- tetragonal ordered Hf0.5Ti0.5Zr2Ga2 in P4/m: DFT-PBEsol energy of formation -0.56 eV per atom
- Y2ZrCu6 in P6/mmm: DFT-PBEsol elastic constant C33 104.7 GPa, elastic constant C44 27.52 GPa, Poisson's ratio (Hill average) 0.377, longitudinal speed of sound in a polycrystal 4.352 km/s, transverse speed of sound in a polycrystal 1.935 km/s, elastic Debye temperature 254.8 K
- monoclinic C2H6Hg2O6S2 in C2/c: rVV10 (remark: doubtful) hole mass (harmonic mean over directions) 1.209 m_e
- tetragonal iron iridium nickel germanide (Fe4IrNiGe2) in P-4m2: DFT-PBEsol net moment 1.16 μB per atom
- hexagonal lead arsenide (PbAs) in P63/mmc: DFT-r2SCAN (remark: doubtful: it includes the strain energy of another functional's geometry) energy of formation 0.02 eV per atom
- trigonal Zn3Ga3Si2TaO14 in P321, on the lattice of Zn3Al3Si2TaO14: PBE0 calculated smallest direct gap 5.736 eV
- orthorhombic Cu3ClI2 in Imm2: PET-MAD-S 1.6 (machine-learned potential) volume 24.4 Å³ per atom
- monoclinic Si2H2Cl4 in P21/c, +1.5% uniaxial strain along [001]: rVV10 (remark: doubtful) hole mass (harmonic mean over directions) 2.660 m_e
- hexagonal magnesium zirconium selenide (MgZrSe2) in P63/mmc: SCAN (remark: doubtful) hole mass (harmonic mean over directions) 0.373 m_e
- rhombohedral SrCo3 intermetallic in R-3m: DFT (LDA) density of states within about 0.2 eV of the Fermi level 1.194 states/eV per atom, mean Fermi velocity 2.622 10⁵ m/s, spin polarisation near the Fermi level -42.75 %, largest spin moment on one atom 1.389 μB
- Ru: GW (G₀W₀@PBE) calculated band gap 0.00 eV [observed: band gap 0 eV (hexagonal, a metal, no gap)]
- orthorhombic ordered YTa0.5Nb0.5O4 in Pnc2, at 12 GPa: DFT-r2SCAN calculated smallest direct gap 3.660 eV
- Pb5Se4Te in I4/mmm: PET-OMat-S (machine-learned potential) volume 31.2 Å³ per atom
- hexagonal Ti5Ta intermetallic in P-62m, +1.2% uniaxial strain along [0001]: mTASK density of states within about 0.2 eV of the Fermi level 1.191 states/eV per atom
- Ga3Al2N4Sb in Cm, +3% biaxial strain in the (001) plane: SG4 density of states within about 0.2 eV of the Fermi level 0.189 states/eV per atom
- tetragonal lithium gold aluminum selenide (LiAuAl2Se4) in I-42m: DFT-PBEsol energy of formation -0.73 eV per atom